Simulation summary

formula & case & functional & remark & decadic logarithm of the rate coefficient in s⁻¹ for reaction out of the adsorbed state at 250 °C \\
\hline
amorphous HfO$_2$ with 6.7 OH per 100 Å² of surface & reaction O-[C6H15Si]* + HfCl4 → O-HfCl3* + [C6H15Si]Cl at a full inhibitor layer of butyl(dimethylamino)dimethylsilane (bound by SiMe2(nBu)(NMe2) + H* → SiC6H15* + C2H7N; 2.5 per nm²), 10 Pa gas pressure, 1.19 nm² cell & transition-state theory on rev-vdW-DF2//r2SCAN+rVV10 & not checked against measurements; one patch of a glass that a learned potential made; with estimated vibrations & -9.4 \\